## a-Ta11.3Zr10.4Hf9.7O68.6
r2SCAN+rVV10 results
remark: a learned potential made the glass
density (d): 7.617 g/cm³
Young's modulus (Y): 127 GPa
average cation CN: 6.28
average bond length d_avg: 2.070 Å
formation energy E_f: -3.44 eV/atom

## a-Al14.6Mg14.6Hf11.4O59.3
r2SCAN+rVV10 results
remark: a learned potential made the glass
density (d): 5.391 g/cm³
Young's modulus (Y): 147 GPa
average cation CN: 5.12
average bond length d_avg: 1.984 Å
formation energy E_f: -3.31 eV/atom

## a-Al–Si–O–N (33 at.% Al, 10.4 at.% Si, 29.5 at.% O and 27.2 at.% N)
r2SCAN+rVV10 results
remark: a learned potential made the glass
density (d): 3.080 g/cm³
Young's modulus (Y): 197 GPa
average cation CN: 4.24
average bond length d_avg: 1.823 Å
formation energy E_f: -2.19 eV/atom

## a-Sn18.3Mg11.1Zn5.6In4.8O60.3
r2SCAN+rVV10 results
remark: a learned potential made the glass
density (d): 5.834 g/cm³
Young's modulus (Y): 125 GPa
average cation CN: 5.42
average bond length d_avg: 2.071 Å
formation energy E_f: -2.01 eV/atom

## a-GeAsSe (atomic ratio Ge:As:Se = 30:29:41)
r2SCAN+rVV10 results
remark: a learned potential made the glass
density (d): 4.583 g/cm³
Young's modulus (Y): 26.5 GPa
⟨CN⟩: 2.88
average bond length d_avg: 2.434 Å
formation energy E_f: -0.0829 eV/atom

## amorphous titania
r2SCAN+rVV10 results
remark: a learned potential made the glass
density (d): 3.936 g/cm³
Young's modulus (Y): 125 GPa
average cation CN: 5.68
average bond length d_avg: 1.943 Å
formation energy E_f: -3.29 eV/atom

## a-GeSbSe (atomic ratio Ge:Sb:Se = 16:23:61)
r2SCAN+rVV10 results
remark: a learned potential made the glass
density (d): 4.723 g/cm³
Young's modulus (Y): 18.4 GPa
⟨CN⟩: 2.60
average bond length d_avg: 2.521 Å
formation energy E_f: -0.194 eV/atom

## a-In20.4Ga14.3Zn3.7Al2.4O59.3
r2SCAN+rVV10 results
remark: a learned potential made the glass
density (d): 5.915 g/cm³
Young's modulus (Y): 102 GPa
average cation CN: 4.91
average bond length d_avg: 2.027 Å
formation energy E_f: -1.91 eV/atom

## a-GaGeTe (atomic ratio Ga:Ge:Te = 8:14:78)
r2SCAN+rVV10 results
remark: a learned potential made the glass
density (d): 5.455 g/cm³
Young's modulus (Y): 20.1 GPa
⟨CN⟩: 2.62
average bond length d_avg: 2.711 Å
formation energy E_f: 0.00742 eV/atom

## a-GaAsSe (atomic ratio Ga:As:Se = 8:12:80)
r2SCAN+rVV10 results
remark: a learned potential made the glass
density (d): 4.391 g/cm³
Young's modulus (Y): 14.9 GPa
⟨CN⟩: 2.33
average bond length d_avg: 2.397 Å
formation energy E_f: -0.0699 eV/atom

## amorphous As36Se59S5
r2SCAN+rVV10 results
remark: a learned potential made the glass
density (d): 4.376 g/cm³
Young's modulus (Y): 16.2 GPa
⟨CN⟩: 2.36
average bond length d_avg: 2.411 Å
formation energy E_f: -0.0269 eV/atom

## a-AgAsS (atomic ratio Ag:As:S = 11:31:58)
r2SCAN+rVV10 results
remark: a learned potential made the glass
density (d): 3.723 g/cm³
Young's modulus (Y): 23.5 GPa
⟨CN⟩: 2.80
average bond length d_avg: 2.371 Å
formation energy E_f: -0.0551 eV/atom

## a-Nb11Ti2.2Te18.3O68.5
r2SCAN+rVV10 results
remark: a learned potential made the glass
density (d): 5.152 g/cm³
Young's modulus (Y): 60.2 GPa
average cation CN: 4.80
average bond length d_avg: 1.968 Å
formation energy E_f: -1.92 eV/atom

## a-In22.2Al11.7Zr5.1O61
r2SCAN+rVV10 results
remark: a learned potential made the glass
density (d): 5.709 g/cm³
Young's modulus (Y): 120 GPa
average cation CN: 5.38
average bond length d_avg: 2.060 Å
formation energy E_f: -2.47 eV/atom

## a-Y16.2Hf10.5Zr9.4O64
r2SCAN+rVV10 results
remark: a learned potential made the glass
density (d): 6.579 g/cm³
Young's modulus (Y): 131 GPa
average cation CN: 6.48
average bond length d_avg: 2.202 Å
formation energy E_f: -3.78 eV/atom

## a-Si16.2Al9.8P7.7O66.3
r2SCAN+rVV10 results
remark: a learned potential made the glass
density (d): 2.330 g/cm³
Young's modulus (Y): 65.7 GPa
average cation CN: 4.04
average bond length d_avg: 1.640 Å
formation energy E_f: -2.88 eV/atom

## CuNiZrB metallic glass (atomic ratio Cu:Ni:Zr:B = 43:16:11:30)
r²SCAN results
remark: a learned potential made the glass
density (d): 7.583 g/cm³
⟨CN⟩: 11.4
average bond length d_avg: 2.462 Å
formation energy E_f: -0.101 eV/atom

## a-Hf25.6Zr3.9Ta3.3O67.2
r2SCAN+rVV10 results
remark: a learned potential made the glass
density (d): 8.875 g/cm³
Young's modulus (Y): 151 GPa
average cation CN: 6.43
average bond length d_avg: 2.103 Å
formation energy E_f: -3.64 eV/atom

## amorphous Co58B22Fe20
r²SCAN results
remark: a learned potential made the glass
density (d): 8.034 g/cm³
⟨CN⟩: 12.2
average bond length d_avg: 2.410 Å
formation energy E_f: 0.00373 eV/atom

## a-Ta15.9La9.9Y4.3Si3O66.9
r2SCAN+rVV10 results
remark: a learned potential made the glass
density (d): 6.897 g/cm³
Young's modulus (Y): 99.0 GPa
average cation CN: 6.40
average bond length d_avg: 2.213 Å
formation energy E_f: -3.40 eV/atom

## a-GeSeS (atomic ratio Ge:Se:S = 25:8:67)
r2SCAN+rVV10 results
remark: a learned potential made the glass
density (d): 2.668 g/cm³
Young's modulus (Y): 11.9 GPa
⟨CN⟩: 2.50
average bond length d_avg: 2.219 Å
formation energy E_f: -0.191 eV/atom

## amorphous Co62Y21P17
r²SCAN results
remark: a learned potential made the glass
density (d): 6.759 g/cm³
⟨CN⟩: 11.5
average bond length d_avg: 2.716 Å
formation energy E_f: -0.341 eV/atom

## amorphous Si57Ca43 oxide
r2SCAN+rVV10 results
remark: a learned potential made the glass
density (d): 2.694 g/cm³
Young's modulus (Y): 65.4 GPa
average cation CN: 4.88
average bond length d_avg: 2.028 Å
formation energy E_f: -3.17 eV/atom

## FeCoBP metallic glass (atomic ratio Fe:Co:B:P = 51:18:8:23)
r²SCAN results
remark: a learned potential made the glass
density (d): 7.076 g/cm³
⟨CN⟩: 11.5
average bond length d_avg: 2.483 Å
formation energy E_f: -0.138 eV/atom